DFT results

PW91 run on Sr2SeSO2 (space group R3m) (remark: doubtful: it includes the strain energy of another functional's geometry) finished: E_form = -1.72 eV atom⁻¹
r²SCAN run on Sn2SiC (space group Cm) finished: V/N = 20.8 Å³ per atom
HSE06@PBE run on CaCdF4 (space group P4/mmm), with the lattice vectors of CaMgF4 finished: theoretical electronic band gap = 6.63 eV
GGA-PBE run on Ni21Sn2P6 (space group Fm-3m) finished: net magnetic moment μ = 0.00 μ_B/atom